{"compound": "CdTe", "system": "Va_Cd–Va_Cd center, q = -2", "method": "DFT-r2SCAN", "remark": "such values missed their lab check, which had only other elements", "Te 3d binding energy shift relative to defect-free bulk in the initial-state approximation (single atom 4.6 Å from the defect centre) [eV]": -0.92, "Te 3d binding energy shift relative to defect-free bulk in the initial-state approximation (single atom 4.9 Å from the defect centre) [eV]": -0.66, "mean initial-state Cd 3d binding energy shift of 2 atoms at 5.0 Å from the defect centre, relative to the pristine crystal [eV]": -0.63, "mean initial-state Cd 3d binding energy shift of 2 atoms at 5.9 Å from the defect centre, relative to the pristine crystal [eV]": -0.63, "mean initial-state Cd 3d binding energy shift of 2 atoms at 6.0 Å from the defect centre, relative to the pristine crystal [eV]": -0.56, "Cd 3d binding energy shift relative to defect-free bulk in the initial-state approximation (single atom 6.8 Å from the defect centre) [eV]": -0.57}